Calculated properties

With LAK on r²SCAN geometries, we obtain for an O atom (bonded to 2 In, 1 Ga and 1 Zn at 1.84 to 2.48 Å) in amorphous In-Ga-Zn-O (In:Ga:Zn = 2:3:1) (quenched structure 7, no defects) (remark: such values missed their lab check; a learned potential made the glass) a C_Q (e²qQ/h) of ¹⁷O of -1.90 MHz.
Calculations on an O atom (bonded to 2 In and 1 Ga; 2.72 Å from the defect) at interstitial H (charge -1; as a hydroxyl; nearest metals Ga at 2.3 Å, In at 2.6 Å, In at 2.8 Å, Ga at 3.0 Å and In at 3.3 Å) in a-InGaO (In:Ga = 3:1) with r2SCAN meta-GGA (remark: such values missed their lab check; a learned potential made the glass; the structure isn't a minimum in HSE06; it may ionize in a larger cell; metals trap two of the electrons, and in HSE06 such forms are almost never as stable as charge +1; includes a lasting rearrangement of the glass) yield a C_Q (e²qQ/h) of ¹⁷O of 4.93 MHz and an asymmetry η_Q of the quadrupole coupling tensor of 0.16.
With HSE06 on r²SCAN geometries, we obtain for an O atom (bonded to 1 In and 2 Ga; 2.66 Å from the defect) at an O vacancy holding one H (charge +1; as H on metal; the missing O was bonded to 1 In, 1 Ga and 2 Zn; nearest metals In at 2.0 Å, Zn at 2.1 Å, Zn at 2.3 Å, Ga at 2.5 Å and In at 3.6 Å) in amorphous In-Ga-Zn-O (In:Ga:Zn = 3:2:1) (remark: such values missed their lab check; a learned potential made the glass; includes a lasting rearrangement of the glass; the sign means little, as η is near 1) a C_Q (e²qQ/h) of ¹⁷O of 5.13 MHz.
Calculations on an O atom (bonded to 1 In and 2 Ga; 3.68 Å from the defect) at an O vacancy holding two H (charge +2; as one H on metal and a hydroxyl; the missing O was bonded to 3 Ga; nearest metals Ga at 1.8 Å, Ga at 2.1 Å, Ga at 2.1 Å, Ga at 3.1 Å and Ga at 3.6 Å) in a-InGaO (In:Ga = 1:5) with r2SCAN meta-GGA (remark: such values missed their lab check; a learned potential made the glass) yield a C_Q (e²qQ/h) of ¹⁷O of 5.47 MHz and an asymmetry η_Q of the quadrupole coupling tensor of 0.23.
Calculations on an O atom (bonded to 4 In; 2.96 Å from the defect) at an O vacancy with one H 3.1 Å away (charge -1; as H on metal; the missing O was bonded to 3 In; the metals nearest to the vacant site are In at 1.5 Å, In at 2.1 Å, In at 2.4 Å, Zn at 2.4 Å and In at 3.6 Å) in amorphous In-Zn oxide (In:Zn = 2:1) with r2SCAN meta-GGA (remark: such values missed their lab check; a learned potential made the glass; it may ionize in a larger cell; metals trap two of the electrons, and in HSE06 such forms are almost never as stable as charge +1; includes a lasting rearrangement of the glass) yield a C_Q (e²qQ/h) of ¹⁷O of 1.06 MHz and an asymmetry η_Q of the quadrupole coupling tensor of 0.73.
Calculations on an O atom (bonded to 3 Ga; 3.89 Å from the defect) at interstitial H (charge +1; as a hydroxyl; nearest metals Ga at 2.5 Å, Ga at 2.5 Å, Ga at 2.8 Å, Ga at 2.9 Å and Ga at 3.2 Å) in Ga2O3 (amorphous) with HSE06 on r²SCAN geometries (remark: such values missed their lab check; a learned potential made the glass; includes a lasting rearrangement of the glass) yield a C_Q (e²qQ/h) of ¹⁷O of 4.53 MHz.
With HSE06 on r²SCAN geometries, we obtain for an O atom (bonded to 1 In and 2 Ga; 3.63 Å from the defect) at interstitial H (charge -1; as a hydroxyl; nearest metals Zn at 2.6 Å, In at 2.7 Å, Ga at 3.4 Å, Ga at 3.5 Å and Zn at 3.6 Å) in reduced-density amorphous InGaZnO4 (ρ = 5.24 g cm⁻³) (remark: such values missed their lab check; a learned potential made the glass; metals trap two of the electrons, and in HSE06 such forms are almost never as stable as charge +1; includes a lasting rearrangement of the glass) a C_Q (e²qQ/h) of ¹⁷O of 4.73 MHz.
Calculations on an O atom (bonded to 2 Ga and 2 Zn; 3.89 Å from the defect) at an O vacancy (charge 0; the missing O was bonded to 3 Ga; nearest metals Ga at 1.5 Å, Ga at 1.6 Å, Ga at 2.3 Å, Ga at 3.4 Å and Ga at 3.4 Å) in a-GaZnO (Ga:Zn = 5:1) with HSE06 on r²SCAN geometries (remark: such values missed their lab check; a learned potential made the glass) yield a C_Q (e²qQ/h) of ¹⁷O of 3.11 MHz.
With LAK on r²SCAN geometries, we obtain for an O atom (neighbours Zn at 1.91 Å (which has 4 O), Zn at 1.97 Å (3 O), In at 2.04 Å (4 O); 2.39 Å from the defect) at an O vacancy (charge 0; the missing O was bonded to 2 In and 2 Zn; nearest metals Zn at 1.6 Å, Zn at 1.8 Å, In at 1.8 Å, In at 2.5 Å and Zn at 3.7 Å) in amorphous In-Ga-Zn-O (In:Ga:Zn = 3:1:1) (remark: such values missed their lab check; a learned potential made the glass) a C_Q (e²qQ/h) of ¹⁷O of 4.69 MHz and an asymmetry η_Q of the quadrupole coupling tensor of 0.77.
With HSE06 on r²SCAN geometries, we obtain for an O atom (bonded to 2 In and 1 Ga; 3.65 Å from the defect) at interstitial H (charge -1; as a hydroxyl; nearest metals Ga at 2.4 Å, In at 2.5 Å, Ga at 2.5 Å, Zn at 2.6 Å and Zn at 2.6 Å) in amorphous In-Ga-Zn oxide (In:Ga:Zn = 5:1:6) (remark: such values missed their lab check; a learned potential made the glass; it may ionize in a larger cell; metals trap two of the electrons, and in HSE06 such forms are almost never as stable as charge +1; includes a lasting rearrangement of the glass) a C_Q (e²qQ/h) of ¹⁷O of -5.46 MHz.
With LAK on r²SCAN geometries, we obtain for an O atom (bonded to 1 Ga and 3 Zn; 2.60 Å from the defect) at interstitial H (charge -1; as H on metal; nearest metals Zn at 1.6 Å, Zn at 1.7 Å, Zn at 2.0 Å, Zn at 2.7 Å and Zn at 3.4 Å) in a-GaZnO (Ga:Zn = 1:2) (remark: such values missed their lab check; a learned potential made the glass; usually not the lowest form at this charge) a C_Q (e²qQ/h) of ¹⁷O of -3.73 MHz.
Calculations on an O atom (bonded to 3 Ga and 1 Zn; 2.94 Å from the defect) at an O vacancy holding one H (charge -1; as H on metal; the missing O was bonded to 2 Ga and 1 Zn; nearest metals Ga at 1.5 Å, Ga at 1.5 Å, Zn at 2.1 Å, Zn at 3.5 Å and Zn at 3.6 Å) in amorphous In-Ga-Zn-O (In:Ga:Zn = 1:4:1) with LAK on r²SCAN geometries (remark: such values missed their lab check; a learned potential made the glass; metals trap two of the electrons, and in HSE06 such forms are almost never as stable as charge +1) yield a C_Q (e²qQ/h) of ¹⁷O of -2.14 MHz.
With HSE06 on r²SCAN geometries, we obtain for an O atom (bonded to 1 Ga and 2 Zn; 3.19 Å from the defect) at an O vacancy (charge 0; the missing O was bonded to 3 Ga; nearest metals Ga at 1.3 Å, Ga at 1.8 Å, Ga at 2.9 Å, Zn at 3.4 Å and Ga at 3.5 Å) in a-GaZnO (Ga:Zn = 2:1) (remark: such values missed their lab check; a learned potential made the glass; includes a lasting rearrangement of the glass) a C_Q (e²qQ/h) of ¹⁷O of 4.12 MHz.
With LAK on r²SCAN geometries, we obtain for an O atom (bonded to 4 In; 3.71 Å from the defect) at an O vacancy holding one H (charge +1; as H on metal; the missing O was bonded to 2 In and 1 Ga; nearest metals Ga at 1.9 Å, In at 2.1 Å, In at 2.2 Å, In at 3.4 Å and In at 3.6 Å) in amorphous In-Ga oxide (In:Ga = 2:1) (remark: such values missed their lab check; a learned potential made the glass) a C_Q (e²qQ/h) of ¹⁷O of 2.48 MHz.
Calculations on an O atom (bonded to 2 In, 1 Ga and 1 Zn; 2.97 Å from the defect) at an O vacancy with one H 3.0 Å away (charge -1; as H on metal; the missing O was bonded to 1 Ga and 2 Zn; the metals nearest to the vacant site are Ga at 1.6 Å, Zn at 1.7 Å, Zn at 2.0 Å, Zn at 3.0 Å and Zn at 3.2 Å) in amorphous In-Ga-Zn oxide (In:Ga:Zn = 5:1:3) with LAK on r²SCAN geometries (remark: such values missed their lab check; a learned potential made the glass; it may ionize in a larger cell; metals trap two of the electrons, and in HSE06 such forms are almost never as stable as charge +1) yield a C_Q (e²qQ/h) of ¹⁷O of 2.02 MHz.
Calculations on an O atom (bonded to 2 Ga and 1 Zn; 3.96 Å from the defect) (the higher in coupling of 2 such) at interstitial H (charge -1; as a hydroxyl; nearest metals Ga at 2.5 Å, Zn at 2.5 Å, In at 3.0 Å, In at 3.0 Å and Ga at 3.0 Å) in amorphous In-Ga-Zn-O (In:Ga:Zn = 1:3:6) with HSE06 on r²SCAN geometries (remark: such values missed their lab check; a learned potential made the glass; it may ionize in a larger cell; metals trap two of the electrons, and in HSE06 such forms are almost never as stable as charge +1) yield a C_Q (e²qQ/h) of ¹⁷O of 5.61 MHz.